Calculated properties

Formula & Symmetry & System & Method & Remark & Substitution energy [eV] \\
\hline
Hf2Ge & I4/mcm & Si substituting for Ge, 1 in 8 & r2SCAN+rVV10 & doubtful: it includes the strain energy of another functional's geometry & -0.21 \\
IrNb₂PdSi₂ & Pmc2₁ & substitutional arsenic on the silicon site (site 1 of 2), 1 in 8 & r2SCAN+SOC & doubtful: it includes the strain energy of another functional's geometry & 0.96 \\
vysotskite (palladium sulfide) & - & substitutional zinc on the palladium site (site 3 of 3), 1 in 16 & HSE & - & 0.01 \\
Fe₄TaV & F-43m & substitutional ruthenium on the iron site, 1 in 16 & rMS-RPBEl & doubtful: it includes the strain energy of another functional's geometry & 0.17 \\
LaPt6Ge3Si & P-6m2 & Ni substituting for Pt (11-fold site), 1 in 18 & r²SCAN & - & 0.48 \\
AgAlSTe & I2₁2₁2₁ & substitutional bromine on the tellurium site, 1 in 8 & GGA-PBEsol & - & 0.35 \\
SeTe₃Zn₄ & P-43m & substitutional arsenic on the selenium site, 1 in 4 & r²SCAN & doubtful & 1.70 \\
C₇Hf₃Ta₄ & Cm & substitutional nitrogen on the carbon site (site 6 of 7), 1 in 21 & r2SCAN+SOC & doubtful: it includes the strain energy of another functional's geometry & -1.25 \\
HfZr2TiTe8 & P2/m & Br substituting for Te (next to 1 Ti and 2 Zr), 1 in 16 & r2SCAN+D3(BJ) & - & -0.95 \\
Mo₃S₄Te₄V & Pm & substitutional iodine on the tellurium site (site 3 of 4), 1 in 8 & PET-OMAD-S (machine-learned potential) & doubtful: it includes the strain energy of another functional's geometry & 0.72 \\
BaFeLa₂S₅ & I4/mcm & substitutional aluminum on the iron site, 1 in 4 & SevenNet-l3i5 (machine-learned potential) & - & -1.42 \\
AgNCO & P21/m & Se substituting for C, 1 in 8 & HSE & doubtful: it includes the strain energy of another functional's geometry & 3.07 \\
Sc6As2P3S & P-1 & Ti substituting for Sc (next to 1 As, 3 P and 2 S), 1 in 18 & GGA-PBEsol & - & 1.31 \\
HInK & R-3m & substitutional barium on the potassium site, 1 in 8 & DFT-LDA & doubtful: it includes the strain energy of another functional's geometry & -0.30 \\
F₄La₂S₂Sr & I4/mmm & substitutional hafnium on the lanthanum site, 1 in 10 & r2SCAN+rVV10 & - & 3.59 \\
Al₅Pt & I4/mcm & substitutional iridium on the platinum site, 1 in 4 & HSE & doubtful: it includes the strain energy of another functional's geometry & -0.34 \\
FeSi-type AlPd & - & substitutional cadmium on the aluminum site, 1 in 16 & r²SCAN & - & 1.59 \\
Pd₂RhSn₃Y₃ & P31m & substitutional germanium on the tin site, 1 in 9 & GGA-PBEsol & - & 0.13 \\
AlInPSb & R3m & substitutional magnesium on the indium site (next to 4 Sb), 1 in 8 & SevenNet-0+D3(BJ) (machine-learned potential) & - & -0.66 \\
NpPd2Si2 & I4/mmm & Ge substituting for Si, 1 in 10 & DFT-LDA & not the ground state; doubtful: it includes the strain energy of another functional's geometry & 0.45 \\
CHf₂Se & R3m & substitutional tin on the hafnium site (site 1 of 2), 1 in 14 & OFR2 & doubtful: it includes the strain energy of another functional's geometry & 5.10 \\
AuCa₂Pd₃Si₄ & P-4m2 & substitutional indium on the gold site, 1 in 4 & PET-OMat-S (machine-learned potential) & - & 0.98 \\
Ag3PSe4 & Pmn21 & Cr substituting for P, 1 in 4 & HSE & doubtful: it includes the strain energy of another functional's geometry & 0.48 \\
Al2B3N5 & Imm2 & Ge substituting for B (site 2 of 2), 1 in 15 & HSE & doubtful: it includes the strain energy of another functional's geometry & 4.84 \\
Ag₂In₂SSe₃ & C2 & substitutional chlorine on the sulfur site, 1 in 4 & optPBE-vdW & doubtful: it includes the strain energy of another functional's geometry & 0.11 \\
In2AsSb & I-42d & S substituting for As, 1 in 8 & GGA-PBEsol & - & -0.14 \\
CdSe₄Zn₃ & Pmm2 & substitutional indium on the zinc site (site 2 of 2), 1 in 12 & r²SCAN & - & 1.47 \\
Ge₃Si₅Ta₂Ti₂ & C2 & substitutional arsenic on the silicon site (next to 4 Ge, 5 Si, 3 Ta and 2 Ti), 1 in 10 & GGA-PBEsol & - & 0.45 \\
CuInMgPt & F-43m & substitutional nickel on the copper site, 1 in 8 & MS-B86bl & doubtful: it includes the strain energy of another functional's geometry & 0.00 \\
kesterite Cu₂GeTe₄Zn & - & substitutional cadmium on the zinc site, 1 in 4 & N12 & doubtful: it includes the strain energy of another functional's geometry & 0.20 \\
MgSe₄Te₂Zn₅ & P31m & substitutional antimony on the selenium site (site 1 of 2), 1 in 12 & MACE-MPA-0 (machine-learned potential) & - & 2.07 \\
Ag3CuIn4Te8 & P-4 & Bi substituting for Te (next to 1 Ag, 1 Cu and 2 In), 1 in 16 & GGA-PBEsol & - & 1.13 \\